Simulation summary

r2SCAN+rVV10 run on Hf0.5Zr0.5O2 in the tetragonal P42/nmc phase with 6.25% silicon substitution on the cation sublattice, zero external stress, random alloy modelled by one Hf15Zr15Si2O64 SQS (remark: not checked against measurements; the tetragonal cell is distorted, and is tetragonal only on average) finished: shortest edge of the pseudocubic cell = 5.041 Å, middle edge of the pseudocubic cell = 5.059 Å, longest edge of the pseudocubic cell = 5.200 Å
DFT-HSE06 run on monoclinic (P21/c) Hf0.5Zr0.5O2 with Eu on 6.25% of the cation sites and compensating vacancies on 1.56% of the O sites, stress-free, one quasi-random Hf15Zr15Eu2O63 cell (remark: not checked against measurements) finished: shortest edge of the pseudocubic cell = 5.169 Å, middle edge of the pseudocubic cell = 5.209 Å, longest edge of the pseudocubic cell = 5.336 Å
DFT-r2SCAN run on monoclinic (P21/c) ZrO2 with Ti on 6.25% of the cation sites, stress-free, one quasi-random Zr30Ti2O64 cell (remark: not checked against measurements) finished: shortest edge of the pseudocubic cell = 5.135 Å, middle edge of the pseudocubic cell = 5.202 Å, longest edge of the pseudocubic cell = 5.324 Å
DFT (LDA) run on monoclinic P21/c ZrO2 with uncompensated V_O on 3.12% of the O sites, epitaxially constrained to the polar phase's 0% biaxially strained (001) plane, in its own most stable orientation, Zr32O62 cell (remark: not checked against measurements) finished: shortest edge of the pseudocubic cell = 5.017 Å, middle edge of the pseudocubic cell = 5.212 Å, longest edge of the pseudocubic cell = 5.217 Å
DFT-HSE06 run on tetragonal (P42/nmc) Hf0.5Zr0.5O2 doped with Sn on 6.25% of the cation sites, plus uncompensated vacancies on 1.56% of the O sites, zero external stress, random alloy modelled by one Hf15Zr15Sn2O63 SQS (remark: not checked against measurements; the tetragonal cell is distorted, and is tetragonal only on average) finished: shortest edge of the pseudocubic cell = 5.074 Å, middle edge of the pseudocubic cell = 5.075 Å, longest edge of the pseudocubic cell = 5.220 Å
DFT-r2SCAN run on monoclinic P21/c ZrO2 doped with 6.25% Sn on the cation sites, zero external stress, random alloy modelled by one Zr30Sn2O64 SQS (remark: not checked against measurements) finished: shortest edge of the pseudocubic cell = 5.153 Å, middle edge of the pseudocubic cell = 5.209 Å, longest edge of the pseudocubic cell = 5.344 Å
DFT-PBEsol run on polar orthorhombic (Pca21) Hf0.5Zr0.5O2 with Sc on 6.25% of the cation sites and compensating vacancies on 1.56% of the O sites, clamped to the polar phase's (111) plane at 0% biaxial strain, in its own lowest orientation, one quasi-random Hf15Zr15Sc2O63 cell (remark: not checked against measurements) finished: shortest edge of the pseudocubic cell = 5.039 Å, middle edge of the pseudocubic cell = 5.067 Å, longest edge of the pseudocubic cell = 5.230 Å
DFT (LDA) run on ZrO2 with the monoclinic P21/c structure, Gd acceptors on 6.25% of the cation sublattice, O-site vacancies (1.56%) providing charge compensation, epitaxial constraint: polar phase (001), biaxial strain +2%, orientation of lowest energy for this phase, 1 SQS, Zr30Gd2O63 (remark: not checked against measurements) finished: shortest edge of the pseudocubic cell = 5.139 Å, middle edge of the pseudocubic cell = 5.143 Å, longest edge of the pseudocubic cell = 5.320 Å
r2SCAN+rVV10 run on tetragonal P42/nmc HfO2 with V substituting 6.25% of the cation sites and N substituting 3.12% of the anion sites, zero external stress, random alloy modelled by one Hf30V2O62N2 SQS (remark: not checked against measurements) finished: shortest edge of the pseudocubic cell = 5.044 Å, middle edge of the pseudocubic cell = 5.045 Å, longest edge of the pseudocubic cell = 5.190 Å
r2SCAN+rVV10 run on Hf0.5Zr0.5O2 in the antipolar Pbca structure, dual-substituted on the cation sublattice with 6.25% Sc and 6.25% Ta, zero external stress, random alloy modelled by one Hf14Zr14Sc2Ta2O64 SQS (remark: not checked against measurements) finished: shortest edge of the pseudocubic cell = 4.998 Å, middle edge of the pseudocubic cell = 5.055 Å, longest edge of the pseudocubic cell = 5.226 Å
r2SCAN+rVV10 run on tetragonal (P42/nmc) HfO2 with Si on 6.25% of the cation sites, clamped to the polar phase's (001) plane at +1% biaxial strain, in its own lowest orientation, one quasi-random Hf30Si2O64 cell (remark: not checked against measurements; the tetragonal cell is distorted, and is tetragonal only on average) finished: shortest edge of the pseudocubic cell = 5.010 Å, middle edge of the pseudocubic cell = 5.037 Å, longest edge of the pseudocubic cell = 5.323 Å
DFT (LDA) run on polar Pca2₁ phase of HfO2 with 3.12 cat.% Ba and compensating vacancies on 1.56% of O sites, epitaxial constraint: polar phase (001), biaxial strain 0%, orientation of lowest energy for this phase, 1 SQS, Hf31BaO63 (remark: not checked against measurements) finished: shortest edge of the pseudocubic cell = 4.979 Å, middle edge of the pseudocubic cell = 5.023 Å, longest edge of the pseudocubic cell = 5.202 Å
r2SCAN+rVV10 run on Hf0.5Zr0.5O2 + 6.25 at.% Ga (cation basis), orthorhombic Pbca, antipolar, with 1.56% of O sites empty to balance the dopant charge, epitaxial constraint: polar phase (001), biaxial strain -2%, orientation of lowest energy for this phase, 1 SQS, Hf15Zr15Ga2O63 (remark: not checked against measurements) finished: shortest edge of the pseudocubic cell = 4.926 Å, middle edge of the pseudocubic cell = 5.139 Å, longest edge of the pseudocubic cell = 5.228 Å
r2SCAN+rVV10 run on m-HfO2 (space group P21/c) with substitutional Al at 6.25% and Y at 6.25% of cation sites plus charge-compensating vacancies at 3.12% of O sites, zero external stress, random alloy modelled by one Hf28Al2Y2O62 SQS (remark: not checked against measurements) finished: shortest edge of the pseudocubic cell = 5.124 Å, middle edge of the pseudocubic cell = 5.164 Å, longest edge of the pseudocubic cell = 5.267 Å
DFT-r2SCAN run on tetragonal (P42/nmc) HfO2, clamped to the polar phase's (001) plane at -1% biaxial strain, in its own lowest orientation (remark: not checked against measurements) finished: shortest edge of the pseudocubic cell = 4.980 Å, middle edge of the pseudocubic cell = 5.081 Å, longest edge of the pseudocubic cell = 5.194 Å
DFT-r2SCAN run on Y-doped m-HfO2 (P21/c, 12.5% cation substitution, 3.12% of O sites vacant for charge compensation, dopants filling successive cation planes normal to the polar-phase c axis), Hf28Y4O62 periodic cell, no epitaxial constraint, relaxed lattice (remark: not checked against measurements) finished: shortest edge of the pseudocubic cell = 5.144 Å, middle edge of the pseudocubic cell = 5.198 Å, longest edge of the pseudocubic cell = 5.305 Å
DFT-r2SCAN run on polar orthorhombic (Pca21) Hf0.5Zr0.5O2 with Al on 6.25% of the cation sites and compensating vacancies on 1.56% of the O sites, clamped to the polar phase's (001) plane at -3% biaxial strain, in its own lowest orientation, one quasi-random Hf15Zr15Al2O63 cell (remark: not checked against measurements) finished: shortest edge of the pseudocubic cell = 4.879 Å, middle edge of the pseudocubic cell = 5.103 Å, longest edge of the pseudocubic cell = 5.315 Å
r2SCAN+rVV10 run on HfO2 + 9.38 at.% Co (cation basis), orthorhombic Pbca, antipolar, with 4.69% of O sites empty to balance the dopant charge, zero external stress, random alloy modelled by one Hf29Co3O61 SQS (remark: not checked against measurements) finished: shortest edge of the pseudocubic cell = 5.005 Å, middle edge of the pseudocubic cell = 5.066 Å, longest edge of the pseudocubic cell = 5.165 Å
DFT-r2SCAN run on Co-doped orthorhombic Pbcn HfO2 with 3.12% of cation sites doped and charge-compensating O vacancies on 1.56% of O sites, zero external stress, random alloy modelled by one Hf31CoO63 SQS (remark: not checked against measurements) finished: shortest edge of the pseudocubic cell = 4.903 Å, middle edge of the pseudocubic cell = 5.224 Å, longest edge of the pseudocubic cell = 5.733 Å
DFT (LDA) run on Ca-doped tetragonal (P42/nmc) HfO2 with Ca on 3.12% of cation sites and compensating vacancies on 1.56% of O sites, epitaxial constraint: polar phase (111), biaxial strain +1%, orientation of lowest energy for this phase, 1 SQS, Hf31CaO63 (remark: not checked against measurements; the tetragonal cell is distorted, and is tetragonal only on average) finished: shortest edge of the pseudocubic cell = 5.017 Å, middle edge of the pseudocubic cell = 5.048 Å, longest edge of the pseudocubic cell = 5.116 Å
DFT (LDA) run on monoclinic (P21/c) Hf0.5Zr0.5O2 with Ca on 6.25% of the cation sites and compensating vacancies on 3.12% of the O sites, stress-free, one quasi-random Hf15Zr15Ca2O62 cell (remark: not checked against measurements) finished: shortest edge of the pseudocubic cell = 5.083 Å, middle edge of the pseudocubic cell = 5.173 Å, longest edge of the pseudocubic cell = 5.244 Å
DFT-r2SCAN run on monoclinic (P21/c) ZrO2 with La on 6.25% of cation sites and H on 3.12% of anion sites, zero external stress, random alloy modelled by one Zr30La2O62H2 SQS (remark: not checked against measurements) finished: shortest edge of the pseudocubic cell = 5.182 Å, middle edge of the pseudocubic cell = 5.256 Å, longest edge of the pseudocubic cell = 5.345 Å
DFT (LDA) run on monoclinic (P21/c) HfO2 with Y on 6.25% of the cation sites, Si on 3.12% of the cation sites and compensating vacancies on 1.56% of the O sites, stress-free, one quasi-random Hf29Y2SiO63 cell (remark: not checked against measurements) finished: shortest edge of the pseudocubic cell = 5.069 Å, middle edge of the pseudocubic cell = 5.139 Å, longest edge of the pseudocubic cell = 5.248 Å
r2SCAN+rVV10 run on monoclinic polymorph of Hf0.5Zr0.5O2 (space group P21/c), epitaxial constraint: polar phase (001), biaxial strain -3%, orientation of lowest energy for this phase, 1 SQS, Hf16Zr16O64 (remark: not checked against measurements) finished: shortest edge of the pseudocubic cell = 4.889 Å, middle edge of the pseudocubic cell = 5.093 Å, longest edge of the pseudocubic cell = 5.391 Å